DFT results

C$_8$H$_6$F$_3$N$_5$O$_2$ (P$\bar{1}$) by r²SCAN+rVV10 => n-type DOS effective mass 7.7 mₑ, effective conduction band density of states (300 K) 5.3e+20 per cm³, energy separation between the two lowest conduction bands 0.11 eV, m$_h$ 6.1 mₑ, valence band DOS mass 5.7 mₑ, N$_v$ at 300 K 3.4e+20 per cm³
Th$_3$PuO$_8$ (R$\bar{3}$m) by DFT (r2SCAN) => n-type DOS effective mass 11 mₑ, effective conduction band density of states (300 K) 9.4e+20 per cm³, gap to the next-higher conduction band in the same spin channel 0.00 eV, separation between the spin-up and spin-down conduction band minima 0.92 eV, m$_h$ 19 mₑ, valence band DOS mass 8.0 mₑ
Nd$_2$WO$_6$ (P2$_1$2$_1$2$_1$) by DFT (r2SCAN) => n-type DOS effective mass 10 mₑ, effective conduction band density of states (300 K) 8.5e+20 per cm³, energy separation between the two lowest conduction bands 0.00 eV, m$_h$ 14 mₑ, valence band DOS mass 14 mₑ, N$_v$ at 300 K 1.3e+21 per cm³
Sr$_3$SbI$_3$ (Pm$\bar{3}$m) by r²SCAN+rVV10 => n-type DOS effective mass 1.0 mₑ, effective conduction band density of states (300 K) 2.6e+19 per cm³, energy separation between the two lowest conduction bands 0.00 eV, m$_h$ 0.49 mₑ, valence band DOS mass 0.94 mₑ, N$_v$ at 300 K 2.3e+19 per cm³
NaInBr$_4$ (P2$_1$2$_1$2$_1$) by r²SCAN+rVV10 => n-type DOS effective mass 0.45 mₑ, effective conduction band density of states (300 K) 7.7e+18 per cm³, energy separation between the two lowest conduction bands 0.49 eV, m$_h$ 5.6 mₑ, valence band DOS mass 9.0 mₑ, N$_v$ at 300 K 6.8e+20 per cm³
Pb$_2$In$_3$PaTe$_6$ (C2/m) by r²SCAN+rVV10 => n-type DOS effective mass 20 mₑ, effective conduction band density of states (300 K) 2.3e+21 per cm³, energy separation between the two lowest conduction bands 0.07 eV, m$_h$ 0.83 mₑ, valence band DOS mass 0.92 mₑ, N$_v$ at 300 K 2.2e+19 per cm³
Ba2CrPuO6 (Fm-3m) by r²SCAN+U => n-type DOS effective mass 37 mₑ, effective conduction band density of states (300 K) 5.6e+21 per cm³, gap to the next-higher conduction band in the same spin channel 0.56 eV, separation between the spin-up and spin-down conduction band minima 0.33 eV, m$_h$ 2.5 mₑ, valence band DOS mass 7.2 mₑ
C$_{20}$H$_{22}$Ag$_2$F$_{12}$O$_4$S$_4$ (P$\bar{1}$) by r²SCAN+rVV10 => n-type DOS effective mass 20 mₑ, effective conduction band density of states (300 K) 2.3e+21 per cm³, energy separation between the two lowest conduction bands 0.00 eV, m$_h$ 18 mₑ, valence band DOS mass 11 mₑ, N$_v$ at 300 K 9.5e+20 per cm³
Rb$_2$AgRhF$_6$ (Fm$\bar{3}$m) by DFT (r2SCAN) => n-type DOS effective mass 2.1 mₑ, effective conduction band density of states (300 K) 7.7e+19 per cm³, energy separation between the two lowest conduction bands 1.01 eV, m$_h$ 20 mₑ, valence band DOS mass 30 mₑ, N$_v$ at 300 K 4.2e+21 per cm³
Cu$_2$MnZr$_8$(PO$_4$)$_{12}$ (P$\bar{1}$) by r²SCAN+U => n-type DOS effective mass 4.8 mₑ, effective conduction band density of states (300 K) 2.6e+20 per cm³, gap to the next-higher conduction band in the same spin channel 0.22 eV, separation between the spin-up and spin-down conduction band minima 0.30 eV, valence band DOS mass 19 mₑ, N$_v$ at 300 K 2e+21 per cm³
KTlGa$_2$Br$_8$ (R$\bar{3}$) by r²SCAN+rVV10 => n-type DOS effective mass 0.85 mₑ, effective conduction band density of states (300 K) 2e+19 per cm³, energy separation between the two lowest conduction bands 0.35 eV, m$_h$ 9.5 mₑ, valence band DOS mass 15 mₑ, N$_v$ at 300 K 1.4e+21 per cm³
RbAuH$_4$ (C2/c) by DFT (r2SCAN) => n-type DOS effective mass 1.8 mₑ, effective conduction band density of states (300 K) 6.2e+19 per cm³, energy separation between the two lowest conduction bands 0.84 eV, m$_h$ 1.0 mₑ, valence band DOS mass 1.3 mₑ, N$_v$ at 300 K 3.6e+19 per cm³
triclinic C16H21ClNRu (P-1, #2) by r²SCAN+rVV10 => n-type DOS effective mass 13 mₑ, effective conduction band density of states (300 K) 1.1e+21 per cm³, energy separation between the two lowest conduction bands 1.05 eV, m$_h$ 13 mₑ, valence band DOS mass 11 mₑ, N$_v$ at 300 K 9.3e+20 per cm³
orthorhombic NdCoO3 (Pnma) by r²SCAN+U => n-type DOS effective mass 4.7 mₑ, effective conduction band density of states (300 K) 2.6e+20 per cm³, energy separation between the two lowest conduction bands 0.00 eV, m$_h$ 3.6 mₑ, valence band DOS mass 6.5 mₑ, N$_v$ at 300 K 4.1e+20 per cm³
Li2Tl3Br5 (Immm) by r²SCAN+rVV10 => n-type DOS effective mass 1.3 mₑ, effective conduction band density of states (300 K) 3.7e+19 per cm³, energy separation between the two lowest conduction bands 0.07 eV, m$_h$ 0.78 mₑ, valence band DOS mass 1.5 mₑ, N$_v$ at 300 K 4.4e+19 per cm³
Ag$_2$Te$_4$O$_{11}$ (P$\bar{1}$) by DFT (r2SCAN) => n-type DOS effective mass 1.1 mₑ, effective conduction band density of states (300 K) 2.9e+19 per cm³, energy separation between the two lowest conduction bands 0.74 eV, m$_h$ 9.3 mₑ, valence band DOS mass 11 mₑ, N$_v$ at 300 K 9e+20 per cm³
C5H6BrClN4 (C2/c) by r²SCAN+rVV10 => n-type DOS effective mass 12 mₑ, effective conduction band density of states (300 K) 1.1e+21 per cm³, energy separation between the two lowest conduction bands 0.00 eV, m$_h$ 26 mₑ, valence band DOS mass 17 mₑ, N$_v$ at 300 K 1.8e+21 per cm³
Ag$_2$Ni$_3$Cl$_8$ (C2/m) by r²SCAN+U => n-type DOS effective mass 5.6 mₑ, effective conduction band density of states (300 K) 3.3e+20 per cm³, gap to the next-higher conduction band in the same spin channel 0.04 eV, m$_h$ 2.7 mₑ, valence band DOS mass 3.8 mₑ, N$_v$ at 300 K 1.8e+20 per cm³
C16H16O5S (P-1) by r²SCAN+rVV10 => n-type DOS effective mass 17 mₑ, effective conduction band density of states (300 K) 1.8e+21 per cm³, energy separation between the two lowest conduction bands 0.39 eV, m$_h$ 13 mₑ, valence band DOS mass 11 mₑ, N$_v$ at 300 K 9.2e+20 per cm³
monoclinic Tl2CeCu2Se4 (C2/m) by r²SCAN+rVV10 => n-type DOS effective mass 27 mₑ, effective conduction band density of states (300 K) 3.6e+21 per cm³, energy separation between the two lowest conduction bands 0.00 eV, m$_h$ 1.7 mₑ, valence band DOS mass 3.5 mₑ, N$_v$ at 300 K 1.6e+20 per cm³
SnWF$_6$ (C2/c) by r²SCAN+U => n-type DOS effective mass 9.6 mₑ, effective conduction band density of states (300 K) 7.5e+20 per cm³, gap to the next-higher conduction band in the same spin channel 0.00 eV, separation between the spin-up and spin-down conduction band minima 0.97 eV, m$_h$ 4.0 mₑ, valence band DOS mass 5.2 mₑ
CsVN$_2$ (Fd$\bar{3}$m) by DFT (r2SCAN) => n-type DOS effective mass 0.71 mₑ, effective conduction band density of states (300 K) 1.5e+19 per cm³, energy separation between the two lowest conduction bands 0.00 eV, m$_h$ 0.32 mₑ, valence band DOS mass 2.9 mₑ, N$_v$ at 300 K 1.3e+20 per cm³
CsSr$_2$UO$_5$ (Immm) by r²SCAN+U => n-type DOS effective mass 2.6 mₑ, effective conduction band density of states (300 K) 1.1e+20 per cm³, gap to the next-higher conduction band in the same spin channel 0.13 eV, valence band DOS mass 32 mₑ, N$_v$ at 300 K 4.5e+21 per cm³, spacing between the uppermost valence band and the next one of like spin 1.29 eV
Al$_2$AsP (P$\bar{4}$m2) by DFT (r2SCAN) => n-type DOS effective mass 0.32 mₑ, effective conduction band density of states (300 K) 4.4e+18 per cm³, energy separation between the two lowest conduction bands 0.46 eV, m$_h$ 0.54 mₑ, valence band DOS mass 1.7 mₑ, N$_v$ at 300 K 5.4e+19 per cm³
KGd(SeO$_4$)$_2$ (P$\bar{3}$m1) by DFT (r2SCAN) => n-type DOS effective mass 0.42 mₑ, effective conduction band density of states (300 K) 6.8e+18 per cm³, gap to the next-higher conduction band in the same spin channel 1.04 eV, separation between the spin-up and spin-down conduction band minima 0.16 eV, m$_h$ 8.5 mₑ, valence band DOS mass 6.3 mₑ
Ag$_3$SbCl$_2$F$_6$ (C2/m) by DFT (r2SCAN) => n-type DOS effective mass 0.54 mₑ, effective conduction band density of states (300 K) 9.8e+18 per cm³, energy separation between the two lowest conduction bands 2.42 eV, m$_h$ 1.9 mₑ, valence band DOS mass 2.2 mₑ, N$_v$ at 300 K 8.4e+19 per cm³
C$_{12}$H$_8$S$_4$ (P$\bar{1}$) by r²SCAN+rVV10 => n-type DOS effective mass 3.2 mₑ, effective conduction band density of states (300 K) 1.4e+20 per cm³, energy separation between the two lowest conduction bands 1.07 eV, m$_h$ 5.4 mₑ, valence band DOS mass 6.1 mₑ, N$_v$ at 300 K 3.8e+20 per cm³
CsTl$_2$AlF$_6$ (R$\bar{3}$m) by DFT (r2SCAN) => n-type DOS effective mass 1.4 mₑ, effective conduction band density of states (300 K) 4e+19 per cm³, energy separation between the two lowest conduction bands 0.65 eV, m$_h$ 1.9 mₑ, valence band DOS mass 11 mₑ, N$_v$ at 300 K 8.9e+20 per cm³
C14H18O6 (P-1) by r²SCAN+rVV10 => n-type DOS effective mass 4.6 mₑ, effective conduction band density of states (300 K) 2.5e+20 per cm³, energy separation between the two lowest conduction bands 0.21 eV, m$_h$ 10 mₑ, valence band DOS mass 11 mₑ, N$_v$ at 300 K 8.9e+20 per cm³
Mg$_2$MnSc$_3$S$_8$ (C2/m) by DFT (r2SCAN) => n-type DOS effective mass 0.98 mₑ, effective conduction band density of states (300 K) 2.4e+19 per cm³, gap to the next-higher conduction band in the same spin channel 1.81 eV, separation between the spin-up and spin-down conduction band minima 1.10 eV, m$_h$ 1.5 mₑ, valence band DOS mass 1.3 mₑ
C10H22MnN4O16P4 (P-1) by r²SCAN+U+rVV10 => n-type DOS effective mass 14 mₑ, effective conduction band density of states (300 K) 1.3e+21 per cm³, gap to the next-higher conduction band in the same spin channel 0.14 eV, separation between the spin-up and spin-down conduction band minima 0.00 eV, m$_h$ 49 mₑ, valence band DOS mass 9.7 mₑ
Sr$_2$Zn$_3$O$_5$ (Immm) by DFT (r2SCAN) => n-type DOS effective mass 0.33 mₑ, effective conduction band density of states (300 K) 4.8e+18 per cm³, energy separation between the two lowest conduction bands 2.46 eV, m$_h$ 1.4 mₑ, valence band DOS mass 4.1 mₑ, N$_v$ at 300 K 2.1e+20 per cm³